{"formula": "a free-standing (010) film of 6 cation layers cut from monoclinic (P21/c) Hf0.5Zr0.5O2", "case": "Hf and Zr in alternate planes, with 2 × (O replaced by 2 F) on each face per 27 Å² cell", "xc": "one-shot HSE06 on r2SCAN+rVV10 orbitals and geometries", "remark": "not checked against measurements", "surface energy (mean of both faces, relative to the crystal and free HF and H2O at 0 K) [J/m²]": -1.07, "energy relative to the bulk monoclinic (P21/c) phase and free HF and H2O at 0 K [meV per cation]": -297.0, "energy change from the bare film (per O replaced by 2 F, taking up HF and giving off H2O, negative if favorable) [eV]": -2.015, "change in ionisation energy from the bare film (from the bulk band edge, mean of both faces) [eV]": 0.90}
{"formula": "unsupported (010) nanosheet comprising 6 cationic layers of orthorhombic Pca21-HfO₂", "case": "biaxially strained by -1.5%, bare surfaces, polar axis [001]", "xc": "LDA on r2SCAN+rVV10 geometries", "remark": "not checked against measurements", "surface energy (mean of both faces, relative to the equally strained crystal) [J/m²]": 2.39, "energy relative to the bulk monoclinic (P21/c) phase without strain [meV per cation]": 683.0, "energy of the equally strained crystal that it was cut from relative to the bulk monoclinic (P21/c) phase without strain [meV per cation]": 47.9, "magnitude of the difference between its faces' vacuum levels [eV]": 0.00}
{"formula": "a free-standing (110) film of 7 cation layers cut from polar orthorhombic (Pca21) ZrO2", "case": "polar axis c, bare", "xc": "PBEsol on r2SCAN+rVV10 geometries", "remark": "not checked against measurements", "surface energy (mean of both faces) [J/m²]": 1.62, "energy relative to the bulk monoclinic (P21/c) phase [meV per cation]": 587.9, "energy of the crystal that it was cut from relative to the bulk monoclinic (P21/c) phase [meV per cation]": 52.3, "magnitude of the difference between its faces' vacuum levels [eV]": 0.15}